Formula  Space group  Case  Method  Remark  Result
Zr12C6As2PSe3  P-62m  -  BEEF-vdW  doubtful: it includes the strain energy of another functional's geometry  energy of mixing from Zr4C2PSe and Zr4C2AsSe in the P-6m2 structure 3.001 meV/atom
Zn3S2Te  P3m1  Sb dopant on a Te site, substituted fraction x = 1/4  WC  doubtful: the moment doesn't fit the electron count, so bands are partly filled on this k-mesh  calculated gap between filled and empty levels 0.000 eV
In2SeS  Pmn21  (100) surface, 10.1 Å film  mBEEF  -  electron affinity 4.33 eV
La4ZnAl2(10-11)  R-3m  4.5 Å thick film  mBEEF  doubtful: it includes the strain energy of another functional's geometry  surface energy 0.86 J/m2